First-principles data

Calculations on a Zn atom (bonded to 5 O; to 6 O without the defect; 2.47 Å from the defect) at an O vacancy (charge +2; the missing O was bonded to 1 In, 1 Ga and 2 Zn; nearest metals Ga at 2.4 Å, In at 2.5 Å, Zn at 2.5 Å, Zn at 2.8 Å and Ga at 3.2 Å) in low-density non-crystalline InGaZnO4 (mass density 5.53 g/cm³) with LAK on r2SCAN geometries (remark: such values missed their lab check; a learned potential made the glass) yield a nuclear quadrupole coupling constant C_Q of ⁶⁷Zn of -37.0 MHz.